1. Pb$_6$S$_2$TeSe$_3$ (space group Amm2): hybrid DFT (HSE06) density 7.819 g/cm³, mean nearest-neighbour distance 2.941 Å, lattice parameter along the a axis 6.179 Å, unit-cell edge length b 6.180 Å, unit-cell parameter c 18.60 Å, Se–neighbour distance averaged over the 6 closest atoms 3.107 Å
2. Al$_2$NP (space group P$\bar{4}$m2): DFT (PBEsol) elastic tensor component C$_{44}$ 83.80 GPa, directionally averaged bare plasma frequency 1.656 eV, intraband plasma energy for polarisation parallel to the basal plane 1.711 eV, c-axis Drude plasma frequency 1.539 eV, ρ$_{0λ}$ averaged over transport directions 81.94 10⁻¹⁶ Ω m², resistivity–mean free path product in the basal plane 67.79 10⁻¹⁶ Ω m²
3. lithium thioindate (LiInS$_2$) (space group Pmn2$_1$): DFT (LDA) (remark: doubtful: it includes the strain energy of another functional's geometry) E$_{form}$ -0.9 eV/atom
4. half-Heusler YNiBi, at 4 gigapascals: DFT (PBEsol) frequency of the lowest Γ-point optical mode (negative values denote imaginary frequencies) 164.1 cm^-1, mean κ$_{lat}$ (T = 300 K) 11.26 W/(m·K), Tr(κ$_L$)/3 at room temperature with zero isotopic mass variance 11.39 W/(m·K)